Simulation summary

Crystal  Space group  Method  DOS within ~0.2 eV of E<sub>F</sub> [states/eV per atom]  ⟨v<sub>F</sub>⟩ [10⁵ m/s]
AsTe<sub>2</sub>  P-3m1, trigonal  r2SCAN+SOC  0.623  9.388